When Al on In's site near the interface of amorphous Al2O3 on bixbyite In2O3(001) (6.6 Å into the bixbyite In2O3 from interface 1) is calculated with TASK (remark: one site in one model; the same calculation in HSE06 missed its lab check), the ε(+2/0) − E$_{VBM}$ of bixbyite In$_{2}$O$_{3}$ is 0.04 eV.